Se2S in P21, at 2 GPa / DFT (LDA) / hole conductivity effective mass (directional harmonic mean) 0.732 m_e